With PBEsol, we obtain for CuHLiPd<sub>2</sub> in P4/mmm a phonon-limited resistivity at 300 K along the best direction of 6.13 μΩ cm, a ratio of the highest to the lowest resistivity by direction of 1.04, a phonon-limited resistivity at 77 K by Ziman's formula of 0.85 μΩ cm, a rise of the phonon-limited resistivity with temperature at 300 K of 0.43 % per K, a Drude lifetime of the electrons at 300 K of 24.5 fs and a plasma energy in PBEsol of 5.68 eV.
With PBEsol, we obtain for lanthanum monobromide (LaBr) in P6<sub>3</sub>/mmc a phonon-limited resistivity at 300 K along the best direction of 13.15 μΩ cm, a ratio of the highest to the lowest resistivity by direction of 14.82 and a resistivity at 300 K of a square wire 8 nm wide of 24.0 μΩ cm.
With PBEsol, we obtain for GaLi<sub>2</sub>Rh in F-43m a phonon-limited resistivity at 300 K along the best direction of 7.90 μΩ cm, a ratio of the highest to the lowest resistivity by direction of 1.00, a phonon-limited resistivity at 77 K by Ziman's formula of 1.24 μΩ cm, a rise of the phonon-limited resistivity with temperature at 300 K of 0.38 % per K, a Drude lifetime of the electrons at 300 K of 14.4 fs and a plasma energy in PBEsol of 6.56 eV.
Calculations on BBeTa in P-6m2 with r²SCAN yield a phonon-limited resistivity at 300 K along the best direction of 13.49 μΩ cm, a ratio of the highest to the lowest resistivity by direction of 1.21, a phonon-limited resistivity at 77 K by Ziman's formula in r2SCAN of 1.63 μΩ cm, a rise of the phonon-limited resistivity with temperature at 300 K in r2SCAN of 0.47 % per K, a Drude lifetime of the electrons at 300 K in r2SCAN of 111.6 fs and a plasma energy in r2SCAN of 1.70 eV.
With PBEsol, we obtain for As<sub>2</sub>Ir<sub>2</sub>K in I4/mmm a phonon-limited resistivity at 300 K along the best direction of 23.82 μΩ cm, a ratio of the highest to the lowest resistivity by direction of 4.23, a phonon-limited resistivity at 77 K by Ziman's formula of 5.93 μΩ cm, a rise of the phonon-limited resistivity with temperature at 300 K of 0.35 % per K, a Drude lifetime of the electrons at 300 K of 13.1 fs and a plasma energy in PBEsol of 3.42 eV.
With PBEsol, we obtain for Ag<sub>2</sub>AsBaGa in I4mm a phonon-limited resistivity at 300 K along the best direction of 22.35 μΩ cm, a ratio of the highest to the lowest resistivity by direction of 1.03, a phonon-limited resistivity at 77 K by Ziman's formula of 4.46 μΩ cm, a rise of the phonon-limited resistivity with temperature at 300 K of 0.35 % per K, a Drude lifetime of the electrons at 300 K of 12.3 fs and a plasma energy in PBEsol of 4.21 eV.
Calculations on AlFeIr<sub>2</sub> in Fm-3m with PBEsol yield a phonon-limited resistivity at 300 K along the best direction of 7.71 μΩ cm, a mean spin polarisation of a current that phonons alone scatter of 92 %, a size of the mean spin polarisation of a current that phonons alone scatter of 92 % and a largest spin polarisation along any direction of a current that phonons alone scatter of 92 %.
Calculations on AuCu3-type LuPd<sub>3</sub> with PBEsol yield a phonon-limited resistivity at 300 K along the best direction of 10.29 μΩ cm, a ratio of the highest to the lowest resistivity by direction of 1.00, a phonon-limited resistivity at 77 K by Ziman's formula of 1.88 μΩ cm, a rise of the phonon-limited resistivity with temperature at 300 K of 0.35 % per K, a Drude lifetime of the electrons at 300 K of 19.9 fs and a plasma energy in PBEsol of 4.88 eV.
Calculations on CuGeSc in P4/nmm with PBEsol yield a phonon-limited resistivity at 300 K along the best direction of 15.95 μΩ cm, a ratio of the highest to the lowest resistivity by direction of 2.98, a phonon-limited resistivity at 77 K by Ziman's formula of 2.72 μΩ cm, a rise of the phonon-limited resistivity with temperature at 300 K of 0.37 % per K, a Drude lifetime of the electrons at 300 K of 23.3 fs and a plasma energy in PBEsol of 3.20 eV.
Calculations on LaNiAl4Ge2 in R-3m with r²SCAN yield a phonon-limited resistivity at 300 K along the best direction of 16.84 μΩ cm, a ratio of the highest to the lowest resistivity by direction of 2.18, a phonon-limited resistivity at 77 K by Ziman's formula in r2SCAN of 2.14 μΩ cm, a rise of the phonon-limited resistivity with temperature at 300 K in r2SCAN of 0.396 % per K, a Drude lifetime of the electrons at 300 K in r2SCAN of 23.6 fs and a plasma energy in r2SCAN of 3.18 eV.
Calculations on HLiPt in P4/mmm with r²SCAN yield a phonon-limited resistivity at 300 K along the best direction of 1.78 μΩ cm, a ratio of the highest to the lowest resistivity by direction of 1.92, a phonon-limited resistivity at 77 K by Ziman's formula in r2SCAN of 0.36 μΩ cm, a rise of the phonon-limited resistivity with temperature at 300 K in r2SCAN of 0.528 % per K, a Drude lifetime of the electrons at 300 K in r2SCAN of 23.7 fs and a plasma energy in r2SCAN of 8.88 eV.
With PBEsol, we obtain for Al<sub>2</sub>IrRh in P4/mmm a phonon-limited resistivity at 300 K along the best direction of 5.20 μΩ cm, a ratio of the highest to the lowest resistivity by direction of 1.05 and a resistivity at 300 K of a square wire 8 nm wide of 36.7 μΩ cm.
With PBEsol, we obtain for AsAuBaLiSn in P4/nmm a phonon-limited resistivity at 300 K along the best direction of 24.26 μΩ cm, a ratio of the highest to the lowest resistivity by direction of 5.57, a phonon-limited resistivity at 77 K by Ziman's formula of 6.83 μΩ cm, a rise of the phonon-limited resistivity with temperature at 300 K of 0.35 % per K, a Drude lifetime of the electrons at 300 K of 10.3 fs and a plasma energy in PBEsol of 3.76 eV.
Calculations on CuNaNiP<sub>2</sub> in I-4m2 with PBEsol yield a phonon-limited resistivity at 300 K along the best direction of 10.36 μΩ cm, a ratio of the highest to the lowest resistivity by direction of 1.53, a phonon-limited resistivity at 77 K by Ziman's formula of 1.73 μΩ cm, a rise of the phonon-limited resistivity with temperature at 300 K of 0.386 % per K, a Drude lifetime of the electrons at 300 K of 16.7 fs and a plasma energy in PBEsol of 4.66 eV.
Calculations on Th2SbAs in R-3m with PBEsol yield a phonon-limited resistivity at 300 K along the best direction of 21.18 μΩ cm, a ratio of the highest to the lowest resistivity by direction of 2.24, a phonon-limited resistivity at 77 K by Ziman's formula of 5.14 μΩ cm, a rise of the phonon-limited resistivity with temperature at 300 K of 0.35 % per K, a Drude lifetime of the electrons at 300 K of 17.5 fs and a plasma energy in PBEsol of 3.28 eV.
With PBEsol, we obtain for B11 CuTi a phonon-limited resistivity at 300 K along the best direction of 15.03 μΩ cm, a ratio of the highest to the lowest resistivity by direction of 1.31, a phonon-limited resistivity at 77 K by Ziman's formula of 2.05 μΩ cm, a rise of the phonon-limited resistivity with temperature at 300 K of 0.38 % per K, a Drude lifetime of the electrons at 300 K of 15.2 fs and a plasma energy in PBEsol of 4.44 eV.